DFT results

[ωB97M-V//ωB97X-D3(BJ)] the gas-phase abstraction SiH3Cl + H → SiH3 + HCl: 298 K reaction enthalpy = 30.4 kJ/mol, reaction Gibbs free energy (T = 100 °C, p = 1 bar) = 16.1 kJ/mol, reaction Gibbs free energy (T = 200 °C, p = 1 bar) = 12.4 kJ/mol, reaction Gibbs free energy (T = 300 °C, p = 1 bar) = 8.9 kJ/mol, reaction Gibbs free energy (T = 400 °C, p = 1 bar) = 5.6 kJ/mol
[PBE0-D3(BJ)//ωB97X-D3(BJ) (ωB97X-V for some structures)] the gas-phase oxidative addition MoCp(CO)(NO) + Si2H6 → Mo(SiH3)2Cp(CO)(NO) (remark: the same calculation in ωB97M-V missed its lab check on transition metals' reaction enthalpies): 298 K reaction enthalpy = -186.5 kJ/mol
[CCSD(T)//ωB97X-D3(BJ)] the gas-phase ligand exchange SiH(CH3)3 + BH3 → SiH2(CH3)2 + BH2CH3 (remark: not checked against measurements): 298 K reaction enthalpy = -8.2 kJ/mol
[CCSD(T)//PBE0-D3(BJ)] gas-phase reaction Al(dmap)Cl2 → Al(CH3)Cl2 + CH3N(CH3)CH2CHO, dmap: 1-dimethylamino-2-propoxide (remark: not checked against measurements): ΔH_298K of reaction = 306.8 kJ/mol
[rev-vdW-DF2//PBE0-D3(BJ)] gas-phase reaction TiI4 → TiI3 + I (remark: not checked against measurements): ΔH_298K of reaction = 278.6 kJ/mol
[ωB97M-V//PBE0-D3(BJ)] gas-phase reaction AlH2(Me-amd) → AlH + HMe-amd, HMe-amd: N,N'-dimethylacetamidine, Me-amd: N,N'-dimethylacetamidinate (remark: not checked against measurements): ΔH_298K of reaction = 300.6 kJ/mol
[ωB97M(2)//PBE0-D3(BJ)] gas-phase reaction Ti(OEt)4 + SiH4 → TiH(OEt)3 + SiH3(OEt) (remark: not checked against measurements): ΔH_298K for the reaction = 64.1 kJ/mol
[PBE0-D3(BJ)] gas-phase reaction InMe2(NEtMe) → InMe2(NHMe) + C2H4 (remark: not checked against measurements): ΔH_298K for the reaction = 92.1 kJ/mol, entropy of reaction, ΔS_rxn (T = 298 K, P = 1 bar) = 165 J/(mol K)
[PW6B95-D3(BJ)//ωB97X-D3(BJ)] gas-phase reaction BCl3 + HI → BCl2I + HCl: 298 K reaction enthalpy = 27.7 kJ/mol
[r²SCAN-D4//ωB97X-D3(BJ)] the gas-phase ligand exchange Pt(CH3)2(cod) + Si2H6 → PtH(CH3)(cod) + CH3SiH2SiH3, cod: 1,5-cyclooctadiene (remark: not checked against measurements): 298 K reaction enthalpy = -34.0 kJ/mol
[PBE0-D3(BJ)//ωB97X-D3(BJ)] gas-phase reaction ScBr3 + HI → ScBr2I + HBr (remark: the same calculation in ωB97M-V missed its lab check on transition metals' reaction enthalpies): 298 K reaction enthalpy = 10.2 kJ/mol
[PW6B95-D3(BJ)//ωB97X-D3(BJ)] gas-phase abstraction WH2Cp2 + Cl → WHCp2 + HCl (remark: the same calculation in ωB97M-V missed its lab check on transition metals' reaction enthalpies; strong spin-orbit coupling is left out): 298 K reaction enthalpy = -123.5 kJ/mol
[PW6B95-D3(BJ)//ωB97X-D3(BJ)] gas-phase formation of TaCl4I and SiH2ClI from TaCl5 and SiH2I2 via ligand exchange (remark: not checked against measurements): 298 K reaction enthalpy = -1.6 kJ/mol
[r²SCAN+rVV10//PBE0-D3(BJ)] gas-phase reaction CH3CH(CH3)NCHCH3 → CH3CHCH3 + CH3CHN (remark: not checked against measurements): ΔH_298K of reaction = 279.7 kJ/mol
[ωB97M(2)//PBE0-D3(BJ)] gas-phase reaction SiF3(NiPr2) → SiF3(NHiPr) + propene (remark: not checked against measurements): ΔH_298K for the reaction = 66.3 kJ/mol
[ωB97M-V//PBE0-D3(BJ)] the gas-phase reaction Se(OEt)2 + H2O → Se(OH)(OEt) + EtOH (remark: not checked against measurements): ΔH_298K for the reaction = 14.6 kJ/mol, ΔrG (298 K, 1 bar) = 7 kJ/mol, ΔrG (500 K, 1 bar) = 0.0 kJ/mol, ΔrG (700 K, 1 bar) = -7 kJ/mol
[ωB97M-V//PBE0-D3(BJ)] gas-phase reaction Nb(OMe)5 + H2O → Nb(OH)(OMe)4 + MeOH (remark: not checked against measurements): ΔH_298K for the reaction = 5.4 kJ/mol, ΔrG (298 K, 1 bar) = 3 kJ/mol, ΔrG (500 K, 1 bar) = 0.0 kJ/mol, ΔrG (700 K, 1 bar) = -3 kJ/mol
[PBE0-D3(BJ)] the gas-phase reaction TiCpH(NMe2)2 → TiCp(NMe2) + HNMe2 (remark: not checked against measurements): ΔH_298K for the reaction = 178.0 kJ/mol, entropy of reaction, ΔS_rxn (T = 298 K, P = 1 bar) = 201 J/(mol K)
[rev-vdW-DF2//PBE0-D3(BJ)] the gas-phase reaction MoO2Cl2 → MoO2Cl + Cl: ΔH_298K of reaction = 431.5 kJ/mol
[PBE0-D3(BJ)//ωB97X-D3(BJ)] gas-phase reaction Ru(chd)(CO)2 + Si(OH)3(Si(OH)3) → Ru(Si(OH)3)2(chd)(CO)2, second reactant: a molecular model of an oxygen vacancy, which is an Si-Si bond; surface modeled: silica; chd: 1,3-cyclohexadiene (remark: not checked against measurements): 298 K reaction enthalpy = -179.4 kJ/mol
[r²SCAN-D4//ωB97X-D3(BJ)] oxidative addition Pt(CH2CHCH2)2(g) + HI(g) → PtH(CH2CHCH2)2I(g) (remark: the same calculation in ωB97M-V missed its lab check on transition metals' reaction enthalpies; a species has a lower, rearranged form): 298 K reaction enthalpy = -38.7 kJ/mol
[PBE0-D3(BJ)] gas-phase reaction CH3CH(CH3)NCHCHNH → CH3CHNCHCHNH + CH3: ΔH_298K of reaction = 279.5 kJ/mol, ΔS_reaction (T = 298 K, P = 1 bar) = 172 J/(mol K)
[PBE0-D3(BJ)] gas-phase reaction Si(NHEt)(OMe)3 → SiH(OMe)3 + HN=CHMe (remark: not checked against measurements): ΔH_298K for the reaction = 171.1 kJ/mol, entropy of reaction, ΔS_rxn (T = 298 K, P = 1 bar) = 179 J/(mol K)
[PBE0-D3(BJ)//ωB97X-D3(BJ)] gas-phase formation of NbHCl4 and Al(CH3)2Cl from NbCl5 and AlH(CH3)2 via ligand exchange (remark: not checked against measurements): 298 K reaction enthalpy = -69.5 kJ/mol
[PBE0-D3(BJ)//ωB97X-D3(BJ)] the gas-phase ligand exchange MoOCl3 + AlI3 → MoOCl2I + AlClI2 (remark: not checked against measurements): 298 K reaction enthalpy = -18.9 kJ/mol
[ωB97M(2)//PBE0-D3(BJ)] gas-phase reaction Si(NEt2)4 → Si(NHEt)(NEt2)3 + C2H4 (remark: not checked against measurements): ΔH_298K for the reaction = 75.8 kJ/mol
[ωB97M(2)//PBE0-D3(BJ)] the gas-phase reaction Te(tBu)2 → TeH(tBu) + Me2C=CH2 (remark: not checked against measurements): ΔH_298K for the reaction = 77.5 kJ/mol
[r²SCAN-D4//ωB97X-D3(BJ)] the gas-phase reaction MoCl5 + Si(NH2)(OSiH3)3 → Mo(NH2)Cl4 + SiCl(OSiH3)3, second reactant: a molecular model of an amino group on oxide; surface modeled: silicon oxynitride (remark: not checked against measurements): 298 K reaction enthalpy = -51.0 kJ/mol
[r²SCAN+rVV10//PBE0-D3(BJ)] gas-phase reaction Hdmap → CH3NCH2CH(CH3)OH + CH3, Hdmap: 1-dimethylamino-2-propanol (remark: not checked against measurements): ΔH_298K of reaction = 288.6 kJ/mol
[PBE0-D3(BJ)] the gas-phase reaction V(OiPr)4 + NH3 → V(NH2)(OiPr)3 + iPrOH (remark: not checked against measurements): ΔH_298K for the reaction = 52.0 kJ/mol, entropy of reaction, ΔS_rxn (T = 298 K, P = 1 bar) = 39 J/(mol K)
[ωB97M-V//PBE0-D3(BJ)] gas-phase reaction SiBrI3 → SiI3 + Br (remark: not checked against measurements): ΔH_298K of reaction = 342.7 kJ/mol
[ωB97M-V//ωB97X-D3(BJ)] the gas-phase protolysis Rh(acac)(cod) + N2H4 → Rh(NH2NH)(cod) + Hacac, Hacac: acetylacetone (enol), acac: acetylacetonate, cod: 1,5-cyclooctadiene (remark: this method missed its lab check on transition metals' reaction enthalpies): 298 K reaction enthalpy = 103.7 kJ/mol, reaction Gibbs free energy (T = 100 °C, p = 1 bar) = 93.7 kJ/mol, reaction Gibbs free energy (T = 200 °C, p = 1 bar) = 90.6 kJ/mol, reaction Gibbs free energy (T = 300 °C, p = 1 bar) = 87.4 kJ/mol, reaction Gibbs free energy (T = 400 °C, p = 1 bar) = 84.0 kJ/mol